HSE06 hybrid DFT gives the vacancy–Fe complex (VAl–FeAl) in theta-alumina (in the lowest form on its migration path) (remark: a rival form or path lies close; not checked against measurements) a relaxation volume (charge -3, Fermi level at the valence band top) of 6.3 Å³ and a relaxation volume (charge -3, Fermi level at the conduction band bottom) of -15.6 Å³.

HSE06 hybrid DFT predicts that the Ge–Al complex (GeY–AlY) in cubic yttrium oxide [Ia-3] (in its lowest form at each charge) (remark: not checked against measurements) has a relaxation volume (charge -1, Fermi level at the valence band top) of -7.0 Å³, a relaxation volume (charge -1, Fermi level at the conduction band bottom) of -11.6 Å³, a slope of the formation energy with tensile biaxial strain in the (001) plane (charge -1, Fermi level at the valence band top, minimum over orientations) of 41 meV/%, a slope of the formation energy with tensile biaxial strain in the (001) plane (charge -1, Fermi level at the valence band top, maximum over orientations) of 91 meV/%, a slope of the formation energy with tensile strain under uniaxial stress along [110] (charge -1, Fermi level at the valence band top, minimum over orientations) of -4 meV/% and a slope of the formation energy with tensile strain under uniaxial stress along [110] (charge -1, Fermi level at the valence band top, maximum over orientations) of 58 meV/%.

HSE06 hybrid DFT gives the Hf–C complex (HfSi–CSi) in α-quartz silica [P3221] (in its lowest form at each charge) (remark: not checked against measurements) a relaxation volume (charge +1, Fermi level at the valence band top) of 15.6 Å³ and a relaxation volume (charge +1, Fermi level at the conduction band bottom) of 32.5 Å³.

DD-r²SCAN gives S on Si's site next to Zn on Si's site in diamond cubic Si [Fd-3m] (in its lowest form at each charge) a relaxation volume (charge +1, Fermi level at the valence band top) of 1.3 Å³, a relaxation volume (charge +1, Fermi level at the conduction band bottom) of -1.5 Å³, a slope of the formation energy with tensile biaxial strain in the (001) plane (charge +1, Fermi level at the valence band top, minimum over orientations) of -45 meV/%, a slope of the formation energy with tensile biaxial strain in the (001) plane (charge +1, Fermi level at the valence band top, maximum over orientations) of 8 meV/%, a slope of the formation energy with tensile strain under uniaxial stress along [110] (charge +1, Fermi level at the valence band top, minimum over orientations) of -34 meV/% and a slope of the formation energy with tensile strain under uniaxial stress along [110] (charge +1, Fermi level at the valence band top, maximum over orientations) of 31 meV/%.